DFT results

amorphous ternary oxide containing indium and zinc in a mole ratio of 5 to 1, In atom (bonded to 4 O and 1 H; to 5 O without the defect; 2.20 Å from the defect) at an O vacancy holding one H (charge +1; as H on metal; the missing O was bonded to 3 In; nearest metals In at 2.1 Å, In at 2.3 Å, In at 2.4 Å, Zn at 3.1 Å and In at 3.8 Å) by r2SCAN meta-GGA (remark: not checked against measurements; a learned potential made the glass; without the cell's charged background, about 0.2 eV higher per unit of positive charge; with the core hole its sign may differ) → initial-state In 1s binding-energy shift (relative to its element's mean in the defect-free film) 0.58 eV, initial-state In 1s binding-energy shift (relative to the same atom without the defect) 0.59 eV
amorphous In-Ga-Zn oxide (In:Ga:Zn = 2:3:1), In atom (bonded to 6 O; 3.66 Å from the defect) at an O vacancy holding one H (charge -1; as H on metal; the missing O was bonded to 2 In, 1 Ga and 1 Zn; nearest metals In at 1.7 Å, Zn at 2.2 Å, Ga at 2.3 Å, In at 3.1 Å and Ga at 3.4 Å) by r2SCAN meta-GGA (remark: not checked against measurements; a learned potential made the glass; it may ionize in a larger cell; metals trap two of the electrons, and in HSE06 such forms are almost never as stable as charge +1; without the cell's charged background, about 0.2 eV higher per unit of positive charge; with the core hole its sign may differ) → initial-state In 1s binding-energy shift (relative to its element's mean in the defect-free film) -0.36 eV, initial-state In 1s binding-energy shift (relative to the same atom without the defect) 0.11 eV
amorphous In-Ga-Zn-O (In:Ga:Zn = 3:2:1), In atom (bonded to 5 O; 3.20 Å from the defect) at an O vacancy (charge +2; the missing O was bonded to 2 In, 1 Ga and 1 Zn; nearest metals In at 2.5 Å, Zn at 2.5 Å, In at 2.6 Å, Ga at 3.1 Å and Ga at 3.1 Å) by r2SCAN meta-GGA (remark: not checked against measurements; a learned potential made the glass; without the cell's charged background, about 0.2 eV higher per unit of positive charge; with the core hole its sign may differ) → initial-state In 1s binding-energy shift (relative to its element's mean in the defect-free film) -0.10 eV, initial-state In 1s binding-energy shift (relative to the same atom without the defect) -0.24 eV
amorphous ternary oxide containing indium and zinc in a mole ratio of 2 to 1, In atom (neighbours O at 2.10, 2.20, 2.25, 2.27 and 2.42 Å; H at 1.80 Å; nearest metal In at 3.02 Å; 1.8 Å from the defect) at interstitial H (charge -1; as H on metal; nearest metals In at 1.8 Å, In at 1.9 Å, Zn at 2.9 Å, In at 3.0 Å and In at 3.2 Å) by r2SCAN meta-GGA (remark: not checked against measurements; a learned potential made the glass; usually not the lowest form at this charge; without the cell's charged background, about 0.2 eV higher per unit of positive charge; with the core hole its sign may differ) → initial-state In 1s binding-energy shift (relative to its element's mean in the defect-free film) 0.34 eV, initial-state In 1s binding-energy shift (relative to the same atom without the defect) -0.02 eV
amorphous In-Ga-Zn-O (In:Ga:Zn = 3:1:1), In atom (bonded to 5 O and 1 H; to 6 O without the defect; 1.97 Å from the defect) at an O vacancy with one H 3.6 Å away (charge -1; as H on metal; the missing O was bonded to 3 In; the metals nearest to the vacant site are Ga at 1.7 Å, In at 1.7 Å, In at 2.3 Å, In at 3.1 Å and In at 3.1 Å) by r2SCAN meta-GGA (remark: not checked against measurements; a learned potential made the glass; it may ionize in a larger cell; metals trap two of the electrons, and in HSE06 such forms are almost never as stable as charge +1; without the cell's charged background, about 0.2 eV higher per unit of positive charge; with the core hole its sign may differ) → initial-state In 1s binding-energy shift (relative to its element's mean in the defect-free film) 0.14 eV, initial-state In 1s binding-energy shift (relative to the same atom without the defect) 0.43 eV